Compound & Case & Functional & Remark & Initial-state Ga 1s binding-energy shift (relative to its element's mean in the defect-free film) [eV] & Initial-state Ga 1s binding-energy shift (relative to the same atom without the defect) [eV] \\
\hline
non-crystalline In–Ga–Zn oxide with [In]:[Ga]:[Zn] = 1:4:1 & Ga atom (bonded to 6 O; to 5 O without the defect; 2.50 Å from the defect) at interstitial H (charge -1; as a hydroxyl; nearest metals In at 2.4 Å, Ga at 2.5 Å, Ga at 2.7 Å, In at 2.8 Å and In at 2.8 Å) & r2SCAN & not checked against measurements; a learned potential made the glass; metals trap two of the electrons, and in HSE06 such forms are almost never as stable as charge +1; includes a lasting rearrangement of the glass; without the cell's charged background, about 0.2 eV higher per unit of positive charge; with the core hole its sign may differ & 0.51 & -0.10 \\
amorphous GaZnO_x (Ga/Zn = 2/1) & Ga atom (bonded to 4 O; to 5 O without the defect; 3.33 Å from the defect) at interstitial H (charge -1; as a hydroxyl; nearest metals Ga at 2.4 Å, Zn at 2.5 Å, Zn at 3.1 Å, Ga at 3.1 Å and Zn at 3.2 Å) & r2SCAN & not checked against measurements; a learned potential made the glass; it may ionize in a larger cell; metals trap two of the electrons; without the cell's charged background, about 0.2 eV higher per unit of positive charge; with the core hole its sign may differ & 0.27 & 0.00 \\
amorphous In-Ga oxide (In:Ga = 1:5) & Ga atom (bonded to 4 O; 3.14 Å from the defect) at an O vacancy holding one H (charge -1; as H on metal; the missing O was bonded to 1 In and 2 Ga; nearest metals Ga at 1.7 Å, In at 1.9 Å, Ga at 2.1 Å, Ga at 3.1 Å and Ga at 3.6 Å) & r2SCAN & not checked against measurements; a learned potential made the glass; metals trap two of the electrons, and in HSE06 such forms are almost never as stable as charge +1; without the cell's charged background, about 0.2 eV higher per unit of positive charge; with the core hole its sign may differ & -0.05 & -0.40 \\
non-crystalline In–Ga–Zn oxide with [In]:[Ga]:[Zn] = 2:3:1 & Ga atom (bonded to 4 O; 3.43 Å from the defect) at an O vacancy holding one H (charge +1; as H on metal; the missing O was bonded to 2 Ga and 1 Zn; nearest metals Ga at 1.7 Å, Ga at 1.7 Å, Zn at 2.6 Å, Ga at 3.5 Å and Zn at 3.5 Å) & r2SCAN & not checked against measurements; a learned potential made the glass; includes a lasting rearrangement of the glass; without the cell's charged background, about 0.2 eV higher per unit of positive charge; with the core hole its sign may differ & 0.26 & -0.05 \\
amorphous Ga2O3 & Ga atom (bonded to 4 O; 3.06 Å from the defect) at an O vacancy holding two H (charge +2; as one H on metal and a hydroxyl; the missing O was bonded to 3 Ga; nearest metals Ga at 1.8 Å, Ga at 1.9 Å, Ga at 2.3 Å, Ga at 3.0 Å and Ga at 3.7 Å) & r2SCAN & not checked against measurements; a learned potential made the glass; without the cell's charged background, about 0.2 eV higher per unit of positive charge; with the core hole its sign may differ & -0.02 & 0.25 \\
amorphous GaZnO_x (Ga/Zn = 1/1) & Ga atom (bonded to 4 O; to 5 O without the defect; 2.83 Å from the defect) at an O vacancy with one H 3.9 Å away (charge -1; as H on metal; the missing O was bonded to 3 Ga; the metals nearest to the vacant site are Ga at 1.3 Å, Ga at 1.5 Å, Zn at 1.8 Å, Zn at 3.2 Å and Zn at 3.3 Å) & r2SCAN & not checked against measurements; a learned potential made the glass; metals trap two of the electrons; without the cell's charged background, about 0.2 eV higher per unit of positive charge; with the core hole its sign may differ & -0.21 & -0.37 \\
amorphous Ga-Zn oxide (Ga:Zn = 5:1) & Ga atom (bonded to 4 O; 3.61 Å from the defect) at an O vacancy (charge +2; the missing O was bonded to 4 Ga; nearest metals Ga at 2.0 Å, Ga at 2.1 Å, Ga at 2.3 Å, Ga at 2.4 Å and Ga at 3.6 Å) & r2SCAN & not checked against measurements; a learned potential made the glass; without the cell's charged background, about 0.2 eV higher per unit of positive charge; with the core hole its sign may differ & -0.20 & -0.12 \\
amorphous InGaO_x (In/Ga = 1/2) & Ga atom (with a share of the trapped electrons; neighbours O at 1.89, 1.92 and 2.04 Å; nearest metal Ga at 2.41 Å; 1.59 Å from the defect) at an O vacancy (charge 0; the missing O was bonded to 3 Ga; nearest metals Ga at 1.6 Å, Ga at 2.0 Å, Ga at 2.1 Å, In at 3.3 Å and Ga at 3.4 Å) & r2SCAN & not checked against measurements; a learned potential made the glass; includes a lasting rearrangement of the glass; with the core hole its sign may differ & 0.12 & 0.38 \\